First-principles data

Calculations on the triclinic Ge₅Si₁₁ (010) surface (space group P1, no. 1) (top layer Ge, then Si and Ge) with r2SCAN meta-GGA yield an E_vac − EF of 4.83 eV. Calculations on the (001) surface of Rb3Au7 (space group Cmmm) (ending in half a plane of Rb2Au over 2 Au) with r2SCAN meta-GGA yield an E_vac − EF of 2.83 eV. With r2SCAN meta-GGA, we obtain for the orthorhombic PtCaGe₂ (100) surface (space group Cmcm, no. 63) (top layer PtCaGe2, then PtCaGe2) an E_vac − EF of 4.03 eV. With r2SCAN+rVV10, we obtain for the CsCl-type InTe (111) surface (top layer half a layer of Te, then In) an E_vac − EF of 4.92 eV. With r2SCAN meta-GGA, we obtain for the orthorhombic InZr₃C (001) surface (space group Cmcm, no. 63) (top layer ZrIn, then Zr) an E_vac − EF of 3.93 eV. Calculations on the (100) surface of ScFe4Al (space group F-43m) (ending in 2 Fe over Al) with r2SCAN meta-GGA yield an E_vac − EF of 3.72 eV. Calculations on the tetragonal SnZn₂SiP₄ (101) surface (space group I4̄, no. 82) (top layer P, then Zn) with r2SCAN meta-GGA yield an E_vac − EF of 5.33 eV. Calculations on the monoclinic FeCaO₃ (001) surface (top layer half a layer of O, then Fe) with r2SCAN meta-GGA yield an E_vac − EF of 5.19 eV.